* orthorhombic Cu2SeSiTe2 [Cmc21, No. 36], n-type conduction: HSE06 + SOC (PF/τ)_max (300 K) 10 ×10¹⁰ W/(m K² s), (PF/τ)_max (600 K) 27 ×10¹⁰ W/(m K² s), (PF/τ)_max (900 K) 39 ×10¹⁰ W/(m K² s)
* tetragonal Rh-In compound RhIn3 [P42/mnm, No. 136], n-type conduction: r2SCAN + SOC (remark: The undoped crystal's own electrons and holes change the coefficient by 10 μV/K or more up to 10²¹ per cm³ at 300 K, up to 10²¹ at 600 K and up to 10²¹ at 900 K, and the second set's often at heavier doping and lower temperature too. Those values, of which some even have their sign reversed, hang on the overlap, and on giving electrons and holes the same relaxation time. HSE06 gives these bands no gap) (PF/τ)_max (300 K) 0.065 ×10¹⁰ W/(m K² s), (PF/τ)_max (600 K) 0.71 ×10¹⁰ W/(m K² s), (PF/τ)_max (900 K) 5.3 ×10¹⁰ W/(m K² s)
* Ba3B6O11F2 [P21], holes: HSE06 + SOC (remark: The holes are so heavy that they may hop rather than move in bands, which the calculation assumes) (PF/τ)_max (300 K) 2.7 ×10¹⁰ W/(m K² s), (PF/τ)_max (600 K) 2.0 ×10¹⁰ W/(m K² s), (PF/τ)_max (900 K) 1.6 ×10¹⁰ W/(m K² s)
* ZrRhBi [F-43m], electrons: r2SCAN + SOC (remark: The undoped crystal's own electrons and holes change the coefficient by 10 μV/K or more up to 10¹⁸ per cm³ at 900 K, and the second set's often at heavier doping and lower temperature too. Those values hang on the gap, and on giving electrons and holes the same relaxation time. HSE06 gives these bands a gap of 1.25 eV) (PF/τ)_max (300 K) 22 ×10¹⁰ W/(m K² s), (PF/τ)_max (600 K) 61 ×10¹⁰ W/(m K² s), (PF/τ)_max (900 K) 93 ×10¹⁰ W/(m K² s)